First-principles data

r2SCAN+rVV10 run on OH adsorbed on AlN(0001), with OH on three in four of the top Al atoms and H2O on the rest, coverage 1.00 per nm², reacted: OH2 (with H from the surface, unbound) (remark: the slab has an unscreened polarization field; the surface is metastable, as it has a lower form) finished: total Bader charge of the atoms originally in the adsorbate = -0.23 e, vacuum level shift ΔE_vac due to adsorption = 0.24 eV, unsigned net spin moment of the adsorbate by Hirshfeld population analysis = 0.58 μ_B